Computed values

Calculations on the MnFeCoNi (100) surface (space group I-4m2) (5.2 Å film) with HSE06 (remark: doubtful: it includes the strain energy of another functional's geometry) yield an E_surf of 0.8 J/m2.
With HISS, we obtain for the (110) surface of ZrTi2C3 (space group I4/mmm) (4.4 Å film) (remark: doubtful: it includes the strain energy of another functional's geometry) an E_surf of 1.8 J/m2.
Calculations on the ScPdGa (11-20) surface (space group P-6m2) (10.9 Å film) with r2SCAN+SOC (remark: doubtful: it includes the strain energy of another functional's geometry) yield an E_surf of 1.7 J/m2.
Calculations on the BaAgSn (100) surface (space group P4/nmm) (12.2 Å film) with r2SCAN yield an E_surf of 0.6 J/m2.